Computed values

In2WN4 (P21/c) by DFT (r2SCAN) → net magnetic moment μ 0.0 Bohr magnetons per atom
Ti3Fe3GaSi2 (P-62m) by DFT (r2SCAN) → ΔEf -0.5 eV per atom